tetragonal ordered CuIn0.5Ga0.5S2 (space group I-4), +1.8% shear strain between [001] and [110] / hybrid DFT (HSE06) / calculated band gap 1.69 eV